DFT results

Th3O5S (P-3m1)
functional: r²SCAN+rVV10
net spin moment: 0.00 μB per atom

CoRb2O2 (I4/mmm)
functional: r²SCAN+rVV10
enthalpy of formation: -1.32 eV/atom

KNiAuF6 (I-4m2)
functional: HSE
volume: 16.7 A^3/atom

Mn5Ga3 (P4/mmm)
functional: r²SCAN
volume: 14.5 A^3/atom

thallium magnesium chloride (TlMgCl3) (Pm-3m)
functional: HSE
calculated smallest direct band-gap energy Eg,dir: 5.37 eV

Fe2TlKO4 (R-3)
functional: r²SCAN
volume: 15.8 A^3/atom

NpLiO3 (Cmcm)
functional: r²SCAN
enthalpy of formation: -2.90 eV/atom

ScLiCs2Br6 (R-3m)
functional: diffusion Monte Carlo on cohesion (with LDA's fixed nodes, against r²SCAN)
DMC correction to E_coh: 0.09 eV/atom

YAcNi2O5 (P4/mmm)
functional: r²SCAN+U+rVV10
enthalpy of formation: -2.59 eV/atom

FeSrP (P63/mmc)
functional: r²SCAN
largest local moment: 2.69 μB
magnetization: 0.00 T
absolute spin polarisation at the Fermi level: 0.0 %
energy gain of the FM state over the most stable alternative spin configuration: -80 meV per magnetic atom

CuRbSe (P4/nmm)
functional: HSE
calculated smallest direct band-gap energy Eg,dir: 1.33 eV

Zr3B2N2 (R-3m)
functional: GGA-PBE
enthalpy of formation: -1.41 eV/atom

RhMg3 (P-1)
functional: r²SCAN
theoretical density: 4.07 g cm⁻³
formation energy with respect to competing phases: 28 meV/atom
cohesive energy Ec: 2.96 eV/atom
N(EF): 0.44 per eV per atom

SnGaTi6 (P-3m1)
functional: GGA-PBE
theoretical density: 5.73 g cm⁻³
formation energy with respect to competing phases: 10 meV/atom
cohesive energy Ec: 4.99 eV/atom
N(EF): 0.70 per eV per atom

Cr5O8 (C2/m), transition: Curie
functional: PBE force theorem, mean field
MFA Curie temperature from force-theorem Jij: 623 K

Zr5Sb4 (P63/mcm)
functional: r²SCAN+rVV10
enthalpy of formation: -0.81 eV/atom